[hybrid DFT (HSE06)] monoclinic HfO2 [P21/c], Co_i, in the energetically most favorable arrangement on its migration route (remark: a rival form or path lies close; the supercell may bias an open shell's anisotropy; not checked against measurements): min eig(Pij), elastic dipole tensor, q = +2, EF − E_VBM = 0 (positive for expansion) = 1.0 eV, intermediate principal value of the elastic dipole tensor (positive = expansive) for charge state +2, Fermi level at the VBM = 7.9 eV, largest eigenvalue of the defect force-dipole tensor at charge +2, with the Fermi level at the valence band edge (positive when the defect expands the lattice) = 13.1 eV
[DFT (PBEsol)] 4H-SiC [P63mc], N on C's site next to a vacancy of C, in the lowest form on its migration path (remark: a rival form or path lies close; not checked against measurements): min eig(Pij), elastic dipole tensor, q = -1, EF − E_VBM = 0 (positive for expansion) = -25.3 eV, intermediate principal value of the elastic dipole tensor (positive = expansive) for charge state -1, Fermi level at the VBM = 0.5 eV, largest eigenvalue of the defect force-dipole tensor at charge -1, with the Fermi level at the valence band edge (positive when the defect expands the lattice) = 14.0 eV